Simulation summary

We ran r2SCAN+rVV10 on the lithium oxide (111) (Fm3̄m)/CaNb₂O₄(010) (Pbcm) interface and found that its work of separation is 1.82 J m⁻², its shortest interatomic distance across the interface is 1.86 Å and its interface dipole (ID) is -0.715 eV.
We ran r2SCAN+rVV10 on R3c ZnSnO3(11-20) on R3c LiTaO3(11-20) and found that its work of separation is 3.36 J m⁻², its shortest interatomic distance across the interface is 1.95 Å and its interface dipole (ID) is -0.156 eV.
We ran r2SCAN+rVV10 on the rubidium iodide (100) (Fm3̄m)/Ba₄As₂O(001) (I4/mmm) interface and found that its work of separation is 0.474 J m⁻², its shortest interatomic distance across the interface is 3.50 Å and its interface dipole (ID) is 0.365 eV.
We ran r2SCAN+rVV10 on the rubidium fluoride (100) (Fm3̄m)/yttrium nitride (100) (Fm3̄m) interface and found that its work of separation is 0.336 J m⁻², its shortest interatomic distance across the interface is 2.45 Å and its interface dipole (ID) is -2.22 eV.